Task: estimate the DFT (PBEsol) result for a (112̄0)-oriented film of Ba₃Au intermetallic (~14 Å thick).
Answer: D(E) averaged from about 0.2 eV below to about 0.2 eV above E_F 1.238 states/eV per atom

Task: estimate the DFT (PBEsol) result for the (001) surface plane of Nb₂W intermetallic (I4/mmm, no. 139) (4.9 Å thick layer) (remark: doubtful).
Answer: D(E) averaged from about 0.2 eV below to about 0.2 eV above E_F 1.125 states/eV per atom

Task: estimate the DFT (PBEsol) result for the (001) surface of Mn2Fe5 (P-1) (12.3 Å film).
Answer: D(E) averaged from about 0.2 eV below to about 0.2 eV above E_F 1.214 states/eV per atom and largest local spin magnetic moment μ_spin 3.616 Bohr magnetons

Q: What does DFT-LDA give for the (101̄0) surface plane of YCuPb intermetallic (P6₃mc, no. 186) (15.8 Å thick layer)?
A: The D(E) averaged from about 0.2 eV below to about 0.2 eV above E_F is 0.384 states/eV per atom.

Task: estimate the HSEsol result for a (111) film of SrTl3 (about 8 Å thick, with La for the outermost Sr) (remark: doubtful: the k-mesh, or the interpolation on it, may be too coarse).
Answer: D(E) averaged from about 0.2 eV below to about 0.2 eV above E_F 0.547 states/eV per atom

Q: What does DFT (r2SCAN) give for the zirconium nitride Zr₄N (Cmce, no. 64)?
A: The D(E) averaged from about 0.2 eV below to about 0.2 eV above E_F is 0.651 states/eV per atom.

Task: estimate the optPBE-vdW result for the (110) surface plane of Pt₂NiAg intermetallic (P4/mmm, no. 123) (5.8 Å thick layer).
Answer: D(E) averaged from about 0.2 eV below to about 0.2 eV above E_F 1.450 states/eV per atom, spin polarization around the Fermi energy -48.74 % and largest local spin magnetic moment μ_spin 0.769 Bohr magnetons

Q: What does PBEsol+SOC give for VPd5 (Cmmm)?
A: The D(E) averaged from about 0.2 eV below to about 0.2 eV above E_F is 1.060 states/eV per atom, the largest local spin magnetic moment μ_spin is 0.809 Bohr magnetons and the largest single-atom μ_orb (magnitude) is 0.009 Bohr magnetons.

Task: estimate the MS-PBEl result for MgCu2In (Fm-3m).
Answer: D(E) averaged from about 0.2 eV below to about 0.2 eV above E_F 0.213 states/eV per atom and Fermi-surface average of v_F 12.67 10⁵ m/s

Q: What does mBEEF give for a (10-10) film of Pt (about 10 Å thick, with Ag for the outermost Pt)?
A: The D(E) averaged from about 0.2 eV below to about 0.2 eV above E_F is 0.731 states/eV per atom.

Q: What does hybrid DFT (HSE06) give for a (112̄0)-oriented film of scandium vanadium boride ScVB₄ (~8 Å thick, outermost Sc replaced by Y)?
A: The D(E) averaged from about 0.2 eV below to about 0.2 eV above E_F is 0.212 states/eV per atom.

Q: What does DFT (PBEsol) give for a (100)-oriented film of LaAu₂ZnAl intermetallic (~8 Å thick, outermost Al replaced by Si)?
A: The D(E) averaged from about 0.2 eV below to about 0.2 eV above E_F is 0.561 states/eV per atom.

Q: What does DFT (PBEsol) give for the (010) surface plane of Y₆RuRh₅ intermetallic (Cmmm, no. 65) (7.2 Å thick layer)?
A: The D(E) averaged from about 0.2 eV below to about 0.2 eV above E_F is 0.670 states/eV per atom.

Q: What does DFT (r2SCAN) give for Mg₄Sc₅Ni intermetallic (P4/mmm, no. 123)?
A: The D(E) averaged from about 0.2 eV below to about 0.2 eV above E_F is 0.843 states/eV per atom and the largest local spin magnetic moment μ_spin is 0.000 Bohr magnetons.

Task: estimate the DFT (PBEsol) result for a (101̄0)-oriented film of Sc₃Ga intermetallic (~11 Å thick).
Answer: D(E) averaged from about 0.2 eV below to about 0.2 eV above E_F 1.528 states/eV per atom

Task: estimate the DFT-LDA result for a (001)-oriented film of Nb₂Cu intermetallic (~9 Å thick, outermost Nb replaced by Zr).
Answer: D(E) averaged from about 0.2 eV below to about 0.2 eV above E_F 1.076 states/eV per atom

Task: estimate the r²SCAN+rVV10 result for the (101̄1) surface plane of lanthanum zinc arsenide LaZn₂As₂ (P3̄m1, no. 164) (9.7 Å thick layer).
Answer: D(E) averaged from about 0.2 eV below to about 0.2 eV above E_F 0.412 states/eV per atom

Task: estimate the HSE03 result for HfCu₂Al intermetallic (P6₃/mmc, no. 194).
Answer: D(E) averaged from about 0.2 eV below to about 0.2 eV above E_F 0.262 states/eV per atom

Q: What does DFT-LDA give for the (110) surface plane of Ag₄Al intermetallic (I4/m, no. 87) (4.5 Å thick layer) (remark: doubtful)?
A: The D(E) averaged from about 0.2 eV below to about 0.2 eV above E_F is 0.309 states/eV per atom.

Task: estimate the DFT (PBEsol) result for the (101) surface of La6Sn3O2 (I4/mmm) (14.3 Å film).
Answer: D(E) averaged from about 0.2 eV below to about 0.2 eV above E_F 0.746 states/eV per atom

Q: What does DFT-LDA give for a two-dimensional crystal of VSiTe (P4/nmm, no. 129) (layer number N = 1)?
A: The D(E) averaged from about 0.2 eV below to about 0.2 eV above E_F is 0.652 states/eV per atom.

Q: What does DFT (PBEsol) give for a (100)-oriented film of YTi₂Ir₂ intermetallic (thickness ≈ 8 Å, indices referred to the ordered cell, Rh substituted for the outermost Ir)?
A: The D(E) averaged from about 0.2 eV below to about 0.2 eV above E_F is 1.188 states/eV per atom, the spin polarization around the Fermi energy is 15.22 % and the largest local spin magnetic moment μ_spin is 0.363 Bohr magnetons.

Q: What does hybrid DFT (HSE06) give for the (110) surface plane of scandium ruthenium silicide Sc₄Ru₃Si (P4/mmm, no. 123) (6.9 Å thick layer)?
A: The D(E) averaged from about 0.2 eV below to about 0.2 eV above E_F is 0.549 states/eV per atom.

Task: estimate the DFT (r2SCAN) result for a (001)-oriented film of terbium scandium germanide TbScGe (~8 Å thick, outermost Tb replaced by Y).
Answer: D(E) averaged from about 0.2 eV below to about 0.2 eV above E_F 1.403 states/eV per atom

Q: What does r²SCAN+rVV10 give for the (110) surface plane of Co₄Cu intermetallic (I4/m, no. 87) (11.7 Å thick layer)?
A: The D(E) averaged from about 0.2 eV below to about 0.2 eV above E_F is 0.782 states/eV per atom, the spin polarization around the Fermi energy is -63.89 % and the largest local spin magnetic moment μ_spin is 2.146 Bohr magnetons.

Q: What does OFR2 give for the barium silver silicide BaAgSi (Immm, no. 71)?
A: The D(E) averaged from about 0.2 eV below to about 0.2 eV above E_F is 0.638 states/eV per atom.

Task: estimate the r²SCAN+D3(BJ) result for a two-dimensional crystal of In₂Sb₂S₃Te₃ (Pm, no. 6) (layer number N = 1).
Answer: D(E) averaged from about 0.2 eV below to about 0.2 eV above E_F 0.237 states/eV per atom

Task: estimate the rev-vdW-DF2 result for La₅PAs₄ (Immm, no. 71).
Answer: D(E) averaged from about 0.2 eV below to about 0.2 eV above E_F 0.088 states/eV per atom

Q: What does DFT (PBEsol) give for TiTa₂W₂Mo₄ intermetallic (C2/m, no. 12)?
A: The D(E) averaged from about 0.2 eV below to about 0.2 eV above E_F is 0.542 states/eV per atom.

Task: estimate the BEEF-vdW result for the (10-10) surface of Y2Pt3Cu (P63/mmc) (9.4 Å film).
Answer: D(E) averaged from about 0.2 eV below to about 0.2 eV above E_F 0.551 states/eV per atom

Q: What does DFT (r2SCAN) give for the (100) surface plane of titanium palladium silicide Ti₂PdSi₂ (P4/mbm, no. 127) (6.2 Å thick layer)?
A: The D(E) averaged from about 0.2 eV below to about 0.2 eV above E_F is 0.658 states/eV per atom.

Q: What does hybrid DFT (HSE06) give for the (001) Pt₃Ge₂Si₂ surface (C2/m, no. 12) (10.0 Å thick layer)?
A: The D(E) averaged from about 0.2 eV below to about 0.2 eV above E_F is 0.297 states/eV per atom.